Computed values

Formula; Symmetry; Theory; Computed energy band gap [eV]
Li2TaNbO6; R3; HSE; 5.17